| Crystal | Space group | Functional | Result |
|---|---|---|---|
| GeMn<sub>6</sub>N<sub>2</sub>Zn | Pmmn | r²SCAN | lead of parallel spins with both orders on one structure -147.1 meV per magnetic atom; change of the lead of parallel spins for each 1% more volume -6.01 meV per magnetic atom; size of the moments with parallel spins over that in the opposed order 0.95 |
| FeS<sub>4</sub>V<sub>2</sub> | C2/m | r²SCAN | lead of parallel spins with both orders on one structure -74.0 meV per magnetic atom; change of the lead of parallel spins for each 1% more volume 2.69 meV per magnetic atom; size of the moments with parallel spins over that in the opposed order 1.05; excess volume of parallel spins over the opposed order 1.31 % |